Simulation summary

α-cristobalite SiO2(101) with 4.9 single silanols per nm², C atom (in C2HO3Ru; bonded to O and Ru; one of 2 alike) of the adsorbed product of the step O-Ru(C5H5)(CO)2* + H2O → O-Ru(OH)(CO)2* + CpH (earlier: RuCpEt(CO)2 binds at O-H and loses Et as C2H6), coverage 0.61 per nm²; r2SCAN ΔSCF on r2SCAN+rVV10 geometries (remark: not checked against measurements; the product may have lower forms; less sure, as electrons probably drifted into a level that the hole pulls down); core-level C 1s binding-energy shift (relative to C bonded to O and Ru in gaseous RuCpEt(CO)2) 1.36 eV; final-state (screening) part of the C 1s shift (relative to C bonded to O and Ru in gaseous RuCpEt(CO)2) -0.23 eV